| Formula | Space group | Method | Result |
|---|---|---|---|
| Se2Te | C2 | r2SCAN+D4 | theoretical band gap 0.84 eV |
| SnTaV | Imma | r2SCAN+D3(BJ) | volume 17.2 Å³/atom |
| Au2GaLuS4 | I-4 | PBEsol+D3(BJ) | volume 22.1 Å³/atom |
| AgAuCuPd | I-4m2 | PET-OMat-S (machine-learned potential) | shear modulus (Hill average) 33.61 GPa; Young's modulus (Hill average) 92.79 GPa; elastic constant C11 149.9 GPa; elastic constant C12 120.9 GPa; elastic constant C13 116.4 GPa; elastic constant C33 156.1 GPa |